Calculated properties

- YPaO4 [I41/amd]: DFT (r2SCAN) magnetic moment per atom 0.0 μ_B/atom
- orthorhombic Nb₆Si₅ [Ibam, No. 72]: DFT (r2SCAN) mass per unit volume 6.71 g/cm³, ΔE vs. competing phases 52 meV per atom, crystal binding energy relative to isolated atoms 6.26 eV per atom, D(E_F) 0.51 per eV per atom
- chalcopyrite zinc tin arsenide [I4̄2d, No. 122]: hybrid DFT (HSE06) ΔE_f -0.3 eV per atom; vs experiment: formation enthalpy = -0.152 eV/atom
- monoclinic Cd₆ZnSb₂Te₄ [C2, No. 5], (106̄) slab: r²SCAN+rVV10 IP 5.1 eV
- rhombohedral ReCo₃Al₄ [R3̄m, No. 166]: DFT (r2SCAN) mean atomic volume 12 Å³/atom
- AgCd2GaTe4 [I-42m], interstitial H: the study of a defect (r²SCAN+rVV10, against HSE06's band edges) defect formation energy at mid-gap under the most favorable growth conditions 1.74 eV
- orthorhombic Ba₄Lu₃HO₇I₂ [Cmcm, No. 63]: DFT (r2SCAN) ΔE_f -3.0 eV per atom
- monoclinic Ba₄Sb₂Te [Cc, No. 9], (201̄) slab: r²SCAN+rVV10 surface energy per unit area 0.6 J/m²